HSE06 on r²SCAN geometries run on amorphous Ga-Zn-O with Ga:Zn = 2:1, O atom (bonded to 3 Ga; 3.69 Å from the defect) at interstitial H (charge +1; as a hydroxyl; nearest metals Zn at 2.3 Å, Ga at 2.4 Å, Zn at 2.8 Å, Ga at 3.0 Å and Ga at 3.1 Å) (remark: such values missed their lab check; a learned potential made the glass) finished: ¹⁷O QCC (C_Q) = 6.14 MHz
HSE06 on r²SCAN geometries run on a-In–Ga–Zn–O with cation ratio In:Ga:Zn = 2:1:3, O atom (bonded to 2 In and 2 Zn; 2.61 Å from the defect) at an O vacancy holding one H (charge +1; as H on metal; the missing O was bonded to 3 In and 1 Zn; nearest metals In at 2.0 Å, In at 2.1 Å, Zn at 2.5 Å, In at 2.6 Å and Zn at 3.2 Å) (remark: such values missed their lab check; a learned potential made the glass; the sign means little, as η is near 1) finished: ¹⁷O QCC (C_Q) = -3.13 MHz
r²SCAN run on a-In–Ga–Zn–O with cation ratio In:Ga:Zn = 3:2:1, O atom (bonded to 3 In; 3.84 Å from the defect) at interstitial H (charge -1; as H on metal; nearest metals In at 1.8 Å, In at 1.9 Å, In at 2.7 Å, In at 3.0 Å and Zn at 3.2 Å) (remark: such values missed their lab check; a learned potential made the glass; usually not the lowest form at this charge) finished: ¹⁷O QCC (C_Q) = 5.85 MHz, electric-field-gradient (EFG) asymmetry η = 0.13
LAK on r²SCAN geometries run on amorphous In-Zn-O with In:Zn = 1:2, O atom (bonded to 4 In; 3.01 Å from the defect) at an O vacancy holding two H (charge 0; as two H on metals; the missing O was bonded to 2 In and 2 Zn; nearest metals Zn at 1.9 Å, In at 2.4 Å, Zn at 2.6 Å, In at 2.8 Å and Zn at 3.0 Å) (remark: such values missed their lab check; a learned potential made the glass; the sign means little, as η is near 1) finished: ¹⁷O QCC (C_Q) = 1.92 MHz
r²SCAN run on amorphous In-Ga oxide (In:Ga = 1:2), O atom (bonded to 2 In and 1 Ga; 3.79 Å from the defect) at an O vacancy (charge +2; the missing O was bonded to 3 In and 1 Ga; nearest metals Ga at 2.3 Å, In at 2.3 Å, In at 2.4 Å, In at 2.7 Å and Ga at 2.9 Å) (remark: such values missed their lab check; a learned potential made the glass) finished: ¹⁷O QCC (C_Q) = 4.84 MHz, electric-field-gradient (EFG) asymmetry η = 0.67
HSE06 on r²SCAN geometries run on a-In–Ga–Zn–O with cation ratio In:Ga:Zn = 2:3:1, O atom (bonded to 1 In, 2 Ga and 1 Zn at 1.89 to 2.33 Å), undefected host, quenched structure no. 4 (remark: such values missed their lab check; a learned potential made the glass) finished: ¹⁷O QCC (C_Q) = -2.94 MHz
HSE06 on r²SCAN geometries run on a-In–Ga–Zn–O with cation ratio In:Ga:Zn = 1:3:6, O atom (bonded to 3 Zn at 1.86 to 1.93 Å), undefected host, quenched structure no. 8 (remark: such values missed their lab check; a learned potential made the glass) finished: ¹⁷O QCC (C_Q) = 4.42 MHz
LAK on r²SCAN geometries run on amorphous InGaZnO4 of low density (4.75 g/cm³), O atom (neighbours Ga at 1.80 Å (which has 4 O), Ga at 1.86 Å (4 O), Ga at 2.27 Å (4 O); 2.59 Å from the defect) at an O vacancy (charge 0; the missing O was bonded to 2 In and 1 Ga; nearest metals Ga at 1.4 Å, In at 2.0 Å, In at 2.0 Å, Ga at 3.1 Å and Zn at 3.1 Å) (remark: such values missed their lab check; a learned potential made the glass) finished: ¹⁷O QCC (C_Q) = 5.17 MHz, electric-field-gradient (EFG) asymmetry η = 0.46
r²SCAN run on a-In–Ga–Zn–O with cation ratio In:Ga:Zn = 1:4:1, O atom (bonded to 1 In and 2 Ga at 1.84 to 2.11 Å), undefected host, quenched structure no. 3 (remark: such values missed their lab check; a learned potential made the glass) finished: ¹⁷O QCC (C_Q) = 5.87 MHz, electric-field-gradient (EFG) asymmetry η = 0.09
r²SCAN run on amorphous In-Ga-O with In:Ga = 1:5, O atom (bonded to 2 In and 1 Ga; 3.84 Å from the defect) at interstitial H (charge -1; as H on metal; nearest metals Ga at 1.5 Å, Ga at 2.2 Å, Ga at 2.6 Å, Ga at 3.2 Å and Ga at 3.3 Å) (remark: such values missed their lab check; a learned potential made the glass; usually not the lowest form at this charge) finished: ¹⁷O QCC (C_Q) = -3.04 MHz, electric-field-gradient (EFG) asymmetry η = 0.84
r²SCAN run on amorphous In-Zn-O with In:Zn = 2:1, O atom (bonded to 3 In and 1 Zn at 2.07 to 2.15 Å), undefected host, quenched structure no. 4 (remark: such values missed their lab check; a learned potential made the glass; the sign means little, as η is near 1) finished: ¹⁷O QCC (C_Q) = -0.54 MHz, electric-field-gradient (EFG) asymmetry η = 0.97
r²SCAN run on amorphous Ga-Zn-O with Ga:Zn = 1:1, O atom (bonded to 2 Ga and 2 Zn at 1.90 to 2.14 Å), undefected host, quenched structure no. 7 (remark: such values missed their lab check; a learned potential made the glass) finished: ¹⁷O QCC (C_Q) = 2.62 MHz, electric-field-gradient (EFG) asymmetry η = 0.70